Simulation summary

Compound  System  Method  Remark  ⁶⁷Zn NMR quadrupolar coupling parameter C_Q [MHz]
InGaZnO<sub>4</sub> in the amorphous state  Zn atom (bonded to 4 O; 3.97 Å from the defect) at interstitial H (charge -1; as a hydroxyl; nearest metals Zn at 2.5 Å, Ga at 2.6 Å, Ga at 2.6 Å, Zn at 2.7 Å and In at 3.0 Å)  LAK on r²SCAN geometries  such values missed their lab check; a learned potential made the glass; it may ionize in a larger cell; metals trap two of the electrons, and in HSE06 such forms are almost never as stable as charge +1; includes a lasting rearrangement of the glass  19.7